clean GaAs(110), reaction GeH4(g) → GeH3* + H* (dissociative adsorption; GeH3 goes to the Ga atom and H to the As atom) at two bonded surface atoms (bare Ga and bare As), 1.35 nm² cell by r2SCAN+rVV10 → zero-point correction to the activation barrier (from the adsorbed state) -0.08 eV, zero-point correction to the transition-state energy (relative to the separated reactants) -0.06 eV, zero-point correction to the adsorption energy before reaction 0.03 eV, zero-point correction to the reaction energy (from the separated reactants to the product) 0.01 eV
low-density amorphous structure of InGaZnO4 at 5.53 grams per cubic centimetre, O atom (neighbours In at 2.15 Å (which has 5 O), In at 2.21 Å (5 O), In at 2.28 Å (5 O), In at 2.28 Å (5 O)), defect-free, quenched sample 8, 1 eV broadening, energy scale calibrated to ZnO's measured peak by LAK with a full core hole on r2SCAN geometries (remark: such values missed their lab check; a learned potential made the glass) → onset of the O K-edge absorption (where the cross-section reaches 0.25 Mb) 531.27 eV, centroid of the O K-edge absorption (over 528 to 548 eV) 538.29 eV, peak energy of the O K-edge absorption (1st of 3 peaks) 533.2 eV, peak energy of the O K-edge absorption (2nd of 3 peaks) 536.5 eV, peak energy of the O K-edge absorption (3rd of 3 peaks) 543.0 eV
the reaction Ru(C2H5)Cp(CO)2* → Ru(C2H5)Cp(CO)* + CO* on Ru(10-15) precovered with 4.1 C2H5 per nm², 1.69 nm² cell by r2SCAN+rVV10//rev-vdW-DF2 (remark: the same calculation in rev-vdW-DF2 missed its lab check on clean surfaces' barriers; it binds differently on the clean surface) → energy of the transition state less that on the clean surface, both relative to the gas 1.45 eV
amorphous oxide of Ga and Zn in the atomic ratio 1:2, Zn atom (bonded to 4 O; 3.07 Å from the defect) at an O vacancy with one H 2.4 Å away (charge -1; as H on metal; the missing O was bonded to 1 Ga and 3 Zn; the metals nearest to the vacant site are Zn at 1.6 Å, Ga at 1.8 Å, Zn at 2.0 Å, Zn at 2.5 Å and Zn at 3.5 Å) by LAK on r2SCAN geometries (remark: such values missed their lab check; a learned potential made the glass; metals trap two of the electrons, and in HSE06 such forms are almost never as stable as charge +1) → quadrupole coupling C_Q of ⁶⁷Zn -24.0 MHz
ZrCp2Cl adsorbed on Si-terminated ZrSi2(021) (axes c < a < b) by optB88-vdW//rev-vdW-DF2 (remark: the same calculation in rev-vdW-DF2 missed its lab check) → formation energy (against Zr(s), CH4(g), HCl(g) and H2(g)) 6.51 eV
cubic ordered Ga0.25Al0.75P [P-43m, #215], K substituting for Al (KAl), an ordered alloy by hybrid DFT (HSE06) → distance from the K atom to its nearest neighbour, P (charge -1) 2.73 Å, displacement of the K atom from the lattice site (charge -1) 0.53 Å, distance from the K atom to its nearest neighbour, P (charge -2) 2.79 Å, displacement of the K atom from the lattice site (charge -2) 0.47 Å
wurtzite aluminium nitride, vanadium substituting for Al, charge -1, spin 3/2, about C1 symmetry, nucleus: V with 4 N at 2.06 to 2.11 Å, part of the defect and with the most spin by DD-PBE0 on HSE06 geometries → net spin on the atom (in its Voronoi cell) 2.558 electrons
wurtzite Zn0.67Mg0.33O(0001) sandwiched between short-circuited W-terminated WN(0001) electrodes, 8 cation planes thick, ordered alloy with zigzag chains of the rarer cation, NiAs-type WN strained to fit the film, single domain, at the interface that the polarization points away from by r2SCAN+rVV10 (remark: not checked against measurements; an interface reacted) → areal density of contacts from the film's Mg to the electrode's W 11.0 per nm², shortest length of contacts from the film's Mg to the electrode's W 3.02 Å, mean length of contacts from the film's Mg to the electrode's W 3.09 Å
Ge-Ge scission by OH⁻(aq) (Ge model cluster: GeH2(GeH3)-GeH3), 6 further explicit waters, etchant at 1 mol/L, direct path with no adduct by PBE0-D3(BJ)/SMD//B3LYP-D4 (remark: this method missed its lab check; the change with temperature is unreliable; ωB97M-V's barriers for Ge and SiGe are far above those from measured etch rates) → log10 of the Eyring rate per bond in s⁻¹ (80 °C, 1 mol/L of etchant) -3.9
amorphous oxide of In and Zn in the atomic ratio 5:1, O atom (of a hydroxyl; neighbours Zn at 2.25 Å (which has 4 O), In at 2.25 Å (4 O), In at 2.40 Å (6 O); H at 0.973 Å; 0.97 Å from the defect) at interstitial H (charge -1; as a hydroxyl; nearest metals Zn at 2.5 Å, Zn at 2.7 Å, In at 2.8 Å, In at 2.8 Å and In at 2.9 Å) by r2SCAN ΔSCF (remark: a learned potential made the glass; it may ionize in a larger cell; metals trap two of the electrons, and in HSE06 such forms are almost never as stable as charge +1; without the cell's charged background, about 0.2 eV higher per unit of positive charge) → core-level O 1s binding-energy shift (relative to its element's mean in the defect-free film) 1.38 eV
amorphous In-Ga-Zn oxide (In:Ga:Zn = 1:4:1), Ga atom (bonded to 5 O at 1.85 to 1.97 Å), defect-free, quenched sample 8 by HSE06 on r2SCAN geometries (remark: such values missed their lab check; a learned potential made the glass) → quadrupole coupling C_Q of ⁷¹Ga 20.4 MHz
orthorhombic titanium monosilicide [Pnma, #62], interstitial Ni (Ni_i) by optB86b-vdW on r2SCAN geometries (remark: not checked against measurements) → solution energy (against bulk Ni) 1.35 eV
sapphire (aluminum(III) oxide), Sc substituting for Al (ScAl), in its lowest form at each charge by hybrid DFT (HSE06) (remark: not checked against measurements) → transition level above valence band (+1/0) 0.17 eV, pressure coefficient of the transition level's height above the valence band (+1/0) -11 meV/GPa, pressure coefficient of the transition level's depth below the conduction band (+1/0) 62 meV/GPa
CF3C(O)CC(CF3)O(a) → CC(CF3)O(a) + CF3CO(a) on the iridium (100) surface by r2SCAN+rVV10//rev-vdW-DF2 (remark: the same calculation in rev-vdW-DF2 missed its lab check) → activation barrier from the adsorbed reactant 1.10 eV
a vacancy of O at the 180° domain wall on (010) in polar orthorhombic (Pca21) HfO2, with the tetragonal pattern kept and the polar layers in register, at -2% biaxial strain across the polar axis, charge +2, defect at (0.25, 0.75, 0.25) of the non-polar parent's cell, 3-fold O site, one defect per 52 Å² of wall, wall moving with oxygen staying in its cation tetrahedron by r2SCAN on r2SCAN+rVV10 geometries (remark: not checked against measurements) → barrier for the same area of wall without the defect 0.190 eV
beta-Ga2O3 [C2/m], Se on O's site, charge +1, spin 1/2, on the O site with 3 Ga at a mean 1.91 Å, about C1 symmetry, nucleus: Se with 3 Ga at 2.32 to 2.51 Å and 1 O at 2.56 Å, part of the defect and with the most spin by r2SCAN on HSE06 geometries (remark: this charge is never the stable one; the isotropic part lacks core polarization; in a test radical the isotropic part was over 25% off the all-electron value) → isotropic ⁷⁷Se hyperfine coupling a 301 MHz, axial ⁷⁷Se hyperfine coupling b (A∥ = a + 2b) 298 MHz
(100)-oriented HfF4 surface, ligand transfer F* + WCl6 → Cl* + WFCl5, which hands Cl to a top Hf atom (originally bonded to 6 F), 1.52 nm² cell by HSE06-D3(BJ)//r2SCAN+rVV10 (remark: r2SCAN+rVV10 missed its lab check on barriers) → activation barrier (from the adsorbed state) 0.83 eV, transition-state energy (relative to the separated reactants) -0.10 eV, reverse barrier (from the adsorbed products) 0.76 eV
outward B diffusion at Ti5Si3(0001) (Si/Ti termination), 2.1 B atoms/nm², from its most stable site 2.15 to 4.3 Å deep to that up to 2.15 Å deep by rev-vdW-DF2 (remark: not checked against measurements) → overall barrier (without zero-point energy) 3.13 eV, zero-point correction to the barrier -0.03 eV, rate prefactor (300 °C) 8.8e+12 s⁻¹
α-cristobalite SiO2(101) with 4.9 single silanols per nm², reaction O-H* + InEt3 → O-InEt2* + C2H6 (first ligand exchange), 1.63 nm² cell by transition-state theory on HSE06-D3(BJ)//r2SCAN+rVV10 with a ωB97M-V cluster correction (remark: r2SCAN+rVV10 missed its lab check on barriers) → log10 of the rate constant of crossing the barrier in s⁻¹ (from the adsorbed state, 100 °C) 4.3, log10 of the rate constant of crossing the barrier in s⁻¹ (from the adsorbed state, 200 °C) 6.0, log10 of the rate constant of crossing the barrier in s⁻¹ (from the adsorbed state, 300 °C) 7.2, log10 of the rate constant of crossing the barrier in s⁻¹ (from the adsorbed state, 400 °C) 8.0
oxygen interstitial defect in amorphous In-Ga-Zn oxide of metal composition In:Ga:Zn = 3:2:1, mean over sites by HISS (remark: a learned potential made the glass; not checked against measurements; it may sooner change its charge at some sites; a lower hop is often missed) → lowest single-hop barrier (charge -2, the spare oxide ion moves on) 0.83 eV
substitutional Co on the W site with an adjacent H adatom in freestanding single-layer 2H-WSe2 by hybrid DFT (HSE06) (remark: not checked against measurements) → binding energy (positive if they attract) (between neutral defects) 2.13 eV
(V_O + H) near the interface of monolayer MoS2 with an overlying amorphous HfO2 film, 1.1 Å into the amorphous HfO2 from interface 1 by r2SCAN+rVV10 (remark: one site in one model; the defect moves or rebonds away from this site; a lower structure may be missing; the passivant doesn't stay bonded at the defect; includes a wider rearrangement of the stack; not checked against measurements) → passivation reaction energy (negative if exothermic) exchanging atoms with H2 molecules (Fermi level at mid-gap of monolayer MoS2) -1.06 eV
amorphous 4:2:3 indium-gallium-zinc oxide, O atom (bonded to 2 In and 1 Ga; to 2 In, 1 Ga and 1 Zn without the defect; 2.71 Å from the defect) at interstitial H (charge -1; as H on metal; nearest metals Zn at 1.6 Å, In at 2.0 Å, Zn at 2.7 Å, Zn at 2.8 Å and Zn at 3.1 Å) by DFT (r2SCAN) (remark: such values missed their lab check; a learned potential made the glass; usually not the lowest form at this charge; includes a lasting rearrangement of the glass; the sign means little, as η is near 1) → quadrupole coupling C_Q of ¹⁷O 3.89 MHz, field-gradient asymmetry η 0.97
wurtzite gallium mononitride, Sn-Mn pair (SnGa–MnGa), net spin 3 μB at charge +2 and 4 μB at charge +1 by hybrid DFT (HSE06) (remark: the pair isn't bound at some charges; such values missed their lab check) → emission width at 0 K (electron capture at charge +2) 0.48 eV